6-layer stack of BN in Ab Ca Bc Ca Ab Bc stacking, stacking written from the bottom layer up, anion sites capitalized
functional: rev-vdW-DF2 with spin-orbit coupling
remark: not checked against measurements
V_2 − V_1 (mean electrostatic potential at each layer's atoms, layers numbered from the bottom): -107.9 mV
V_3 − V_2 (mean electrostatic potential at each layer's atoms, layers numbered from the bottom): -134.9 mV
V_4 − V_3 (mean electrostatic potential at each layer's atoms, layers numbered from the bottom): 136.8 mV
V_5 − V_4 (mean electrostatic potential at each layer's atoms, layers numbered from the bottom): 139.9 mV
V_6 − V_5 (mean electrostatic potential at each layer's atoms, layers numbered from the bottom): 107.9 mV